Calculated properties

silver aluminum sulfide (AgAlS2) in P3m1, #156, (10-10)-plane biaxial strain: -1% | r²SCAN+D3(BJ) | energy relative to the unstrained cell 2.074 meV/atom | mean in-plane stress, positive in tension -1.850 GPa
intermetallic ZrAgAl in P-6m2, #187, uniaxial [0001] strain of -1.5% | MACE-MPA-0 (machine-learned potential) | lowest optical phonon at the zone centre (negative if imaginary) 93.39 cm⁻¹
intermetallic Ta2WTi3 in Amm2, #38 | r²SCAN | density 11.11 g/cm³ | mean distance to the nearest neighbour 2.743 Å | lattice constant a 3.233 Å | lattice constant b 4.564 Å | lattice constant c 13.97 Å | mean distance from the Ti site to its 8 nearest neighbours 2.842 Å
cadmium lead telluride (CdPb3Te4) in Pmm2, #25 | PBE0 | theoretical smallest direct gap 1.718 eV